{"compound": "an isolated pair of neutral In and Sn atoms", "system": "lowest electronic state found, classical scattering by the repulsive part of the potential, by centre-of-mass energy", "method": "scalar-relativistic ωB97M-V", "remark": "not checked against measurements", "momentum-transfer cross section at 100 eV [Å²]": 5.45, "momentum-transfer cross section at 300 eV [Å²]": 3.59, "momentum-transfer cross section at 1000 eV [Å²]": 2.02, "momentum-transfer cross section at 3000 eV [Å²]": 1.10}
{"compound": "isolated neutral Li–Ar atom pair", "system": "lowest electronic state found, classical scattering by the repulsive part of the potential, by centre-of-mass energy", "method": "scalar-relativistic Hartree-Fock", "remark": "not checked against measurements", "momentum-transfer cross section at 100 eV [Å²]": 1.71, "momentum-transfer cross section at 300 eV [Å²]": 0.742, "momentum-transfer cross section at 1000 eV [Å²]": 0.275, "momentum-transfer cross section at 3000 eV [Å²]": 0.0873}
{"compound": "isolated neutral Ca–Cs atom pair", "system": "lowest electronic state found, classical scattering by the repulsive part of the potential, by centre-of-mass energy", "method": "scalar-relativistic PBE0", "remark": "not checked against measurements", "momentum-transfer cross section at 100 eV [Å²]": 5.25, "momentum-transfer cross section at 300 eV [Å²]": 3.04, "momentum-transfer cross section at 1000 eV [Å²]": 1.49, "momentum-transfer cross section at 3000 eV [Å²]": 0.737}
{"compound": "an isolated pair of neutral Sb and Cs atoms", "system": "lowest electronic state found, classical scattering by the repulsive part of the potential, by centre-of-mass energy", "method": "scalar-relativistic LDA", "remark": "not checked against measurements", "momentum-transfer cross section at 100 eV [Å²]": 6.19, "momentum-transfer cross section at 300 eV [Å²]": 3.85, "momentum-transfer cross section at 1000 eV [Å²]": 2.15, "momentum-transfer cross section at 3000 eV [Å²]": 1.14}
{"compound": "isolated neutral Cl–Pb atom pair", "system": "lowest electronic state found, classical scattering by the repulsive part of the potential, by centre-of-mass energy", "method": "scalar-relativistic LDA", "remark": "not checked against measurements", "momentum-transfer cross section at 100 eV [Å²]": 4.61, "momentum-transfer cross section at 300 eV [Å²]": 2.82, "momentum-transfer cross section at 1000 eV [Å²]": 1.52, "momentum-transfer cross section at 3000 eV [Å²]": 0.775}
{"compound": "isolated neutral Ge–Br atom pair", "system": "lowest electronic state found, classical scattering by the repulsive part of the potential, by centre-of-mass energy", "method": "scalar-relativistic LDA", "remark": "not checked against measurements", "momentum-transfer cross section at 100 eV [Å²]": 4.03, "momentum-transfer cross section at 300 eV [Å²]": 2.48, "momentum-transfer cross section at 1000 eV [Å²]": 1.38, "momentum-transfer cross section at 3000 eV [Å²]": 0.720}
{"compound": "isolated neutral Cu–W atom pair", "system": "lowest electronic state found, classical scattering by the repulsive part of the potential, by centre-of-mass energy", "method": "scalar-relativistic LDA", "remark": "not checked against measurements", "momentum-transfer cross section at 100 eV [Å²]": 4.12, "momentum-transfer cross section at 300 eV [Å²]": 2.70, "momentum-transfer cross section at 1000 eV [Å²]": 1.58, "momentum-transfer cross section at 3000 eV [Å²]": 0.893}
{"compound": "isolated neutral Ar–Co atom pair", "system": "lowest electronic state found, classical scattering by the repulsive part of the potential, by centre-of-mass energy", "method": "scalar-relativistic CCSD(T)", "remark": "not checked against measurements; less sure, as one determinant describes the pair poorly", "momentum-transfer cross section at 100 eV [Å²]": 3.05, "momentum-transfer cross section at 300 eV [Å²]": 1.79, "momentum-transfer cross section at 1000 eV [Å²]": 0.958, "momentum-transfer cross section at 3000 eV [Å²]": 0.456}
{"compound": "pair of neutral V atoms in vacuum", "system": "lowest electronic state found, classical scattering by the repulsive part of the potential, by centre-of-mass energy", "method": "scalar-relativistic LDA", "remark": "not checked against measurements", "momentum-transfer cross section at 100 eV [Å²]": 2.75, "momentum-transfer cross section at 300 eV [Å²]": 1.76, "momentum-transfer cross section at 1000 eV [Å²]": 0.975, "momentum-transfer cross section at 3000 eV [Å²]": 0.476}
{"compound": "isolated neutral Li–Ag atom pair", "system": "lowest electronic state found, classical scattering by the repulsive part of the potential, by centre-of-mass energy", "method": "scalar-relativistic MP2", "remark": "not checked against measurements", "momentum-transfer cross section at 100 eV [Å²]": 2.02, "momentum-transfer cross section at 300 eV [Å²]": 1.05, "momentum-transfer cross section at 1000 eV [Å²]": 0.455, "momentum-transfer cross section at 3000 eV [Å²]": 0.182}
{"compound": "an isolated pair of neutral Os and Au atoms", "system": "lowest electronic state found, classical scattering by the repulsive part of the potential, by centre-of-mass energy", "method": "scalar-relativistic Hartree-Fock", "remark": "not checked against measurements", "momentum-transfer cross section at 100 eV [Å²]": 5.67, "momentum-transfer cross section at 300 eV [Å²]": 3.74, "momentum-transfer cross section at 1000 eV [Å²]": 2.26, "momentum-transfer cross section at 3000 eV [Å²]": 1.33}
{"compound": "isolated neutral B–La atom pair", "system": "lowest electronic state found, classical scattering by the repulsive part of the potential, by centre-of-mass energy", "method": "scalar-relativistic CCSD(T)", "remark": "not checked against measurements", "momentum-transfer cross section at 100 eV [Å²]": 2.88, "momentum-transfer cross section at 300 eV [Å²]": 1.59}
{"compound": "isolated neutral Si–Os atom pair", "system": "lowest electronic state found, classical scattering by the repulsive part of the potential, by centre-of-mass energy", "method": "scalar-relativistic LDA", "remark": "not checked against measurements", "momentum-transfer cross section at 100 eV [Å²]": 3.81, "momentum-transfer cross section at 300 eV [Å²]": 2.40, "momentum-transfer cross section at 1000 eV [Å²]": 1.27, "momentum-transfer cross section at 3000 eV [Å²]": 0.647}
{"compound": "pair of neutral Fe atoms in vacuum", "system": "lowest electronic state found, classical scattering by the repulsive part of the potential, by centre-of-mass energy", "method": "scalar-relativistic LDA", "remark": "not checked against measurements", "momentum-transfer cross section at 100 eV [Å²]": 2.85, "momentum-transfer cross section at 300 eV [Å²]": 1.83, "momentum-transfer cross section at 1000 eV [Å²]": 1.01, "momentum-transfer cross section at 3000 eV [Å²]": 0.539}
{"compound": "isolated neutral Ca–Hf atom pair", "system": "lowest electronic state found, classical scattering by the repulsive part of the potential, by centre-of-mass energy", "method": "scalar-relativistic ωB97M-V", "remark": "not checked against measurements", "momentum-transfer cross section at 100 eV [Å²]": 4.29, "momentum-transfer cross section at 300 eV [Å²]": 2.63, "momentum-transfer cross section at 1000 eV [Å²]": 1.43, "momentum-transfer cross section at 3000 eV [Å²]": 0.746}
{"compound": "an isolated pair of neutral Mg and In atoms", "system": "lowest electronic state found, classical scattering by the repulsive part of the potential, by centre-of-mass energy", "method": "scalar-relativistic MP2", "remark": "not checked against measurements", "momentum-transfer cross section at 100 eV [Å²]": 3.70, "momentum-transfer cross section at 300 eV [Å²]": 2.25, "momentum-transfer cross section at 1000 eV [Å²]": 1.10, "momentum-transfer cross section at 3000 eV [Å²]": 0.524}
{"compound": "isolated neutral Ar–Fe atom pair", "system": "lowest electronic state found, classical scattering by the repulsive part of the potential, by centre-of-mass energy", "method": "scalar-relativistic CCSD(T)", "remark": "not checked against measurements; less sure, as one determinant describes the pair poorly", "momentum-transfer cross section at 100 eV [Å²]": 3.13, "momentum-transfer cross section at 300 eV [Å²]": 1.81, "momentum-transfer cross section at 1000 eV [Å²]": 0.950, "momentum-transfer cross section at 3000 eV [Å²]": 0.448}
{"compound": "isolated neutral Na–Cu atom pair", "system": "lowest electronic state found, classical scattering by the repulsive part of the potential, by centre-of-mass energy", "method": "scalar-relativistic PBE0", "remark": "not checked against measurements", "momentum-transfer cross section at 100 eV [Å²]": 2.72, "momentum-transfer cross section at 300 eV [Å²]": 1.59, "momentum-transfer cross section at 1000 eV [Å²]": 0.750, "momentum-transfer cross section at 3000 eV [Å²]": 0.345}
{"compound": "isolated neutral Rb–Au atom pair", "system": "lowest electronic state found, classical scattering by the repulsive part of the potential, by centre-of-mass energy", "method": "scalar-relativistic MP2", "remark": "not checked against measurements", "momentum-transfer cross section at 100 eV [Å²]": 5.16, "momentum-transfer cross section at 300 eV [Å²]": 3.36, "momentum-transfer cross section at 1000 eV [Å²]": 1.94, "momentum-transfer cross section at 3000 eV [Å²]": 1.06}
{"compound": "pair of neutral Ag atoms in vacuum", "system": "lowest electronic state found, classical scattering by the repulsive part of the potential, by centre-of-mass energy", "method": "scalar-relativistic ωB97M-V", "remark": "not checked against measurements", "momentum-transfer cross section at 100 eV [Å²]": 5.29, "momentum-transfer cross section at 300 eV [Å²]": 3.37, "momentum-transfer cross section at 1000 eV [Å²]": 1.88, "momentum-transfer cross section at 3000 eV [Å²]": 1.04}
{"compound": "isolated neutral B–Sb atom pair", "system": "lowest electronic state found, classical scattering by the repulsive part of the potential, by centre-of-mass energy", "method": "scalar-relativistic MP2", "remark": "not checked against measurements", "momentum-transfer cross section at 100 eV [Å²]": 2.65, "momentum-transfer cross section at 300 eV [Å²]": 1.49, "momentum-transfer cross section at 1000 eV [Å²]": 0.695, "momentum-transfer cross section at 3000 eV [Å²]": 0.294}
{"compound": "an isolated pair of neutral Mg and Ir atoms", "system": "lowest electronic state found, classical scattering by the repulsive part of the potential, by centre-of-mass energy", "method": "scalar-relativistic ωB97M-V", "remark": "not checked against measurements", "momentum-transfer cross section at 100 eV [Å²]": 3.76, "momentum-transfer cross section at 300 eV [Å²]": 2.31, "momentum-transfer cross section at 1000 eV [Å²]": 1.19, "momentum-transfer cross section at 3000 eV [Å²]": 0.600}
{"compound": "an isolated pair of neutral As and Hg atoms", "system": "lowest electronic state found, classical scattering by the repulsive part of the potential, by centre-of-mass energy", "method": "scalar-relativistic ωB97M-V", "remark": "not checked against measurements", "momentum-transfer cross section at 100 eV [Å²]": 4.90, "momentum-transfer cross section at 300 eV [Å²]": 3.21, "momentum-transfer cross section at 1000 eV [Å²]": 1.83, "momentum-transfer cross section at 3000 eV [Å²]": 1.01}
{"compound": "isolated neutral Ir–Pb atom pair", "system": "lowest electronic state found, classical scattering by the repulsive part of the potential, by centre-of-mass energy", "method": "scalar-relativistic Hartree-Fock", "remark": "not checked against measurements", "momentum-transfer cross section at 100 eV [Å²]": 6.17, "momentum-transfer cross section at 300 eV [Å²]": 4.06, "momentum-transfer cross section at 1000 eV [Å²]": 2.38, "momentum-transfer cross section at 3000 eV [Å²]": 1.38}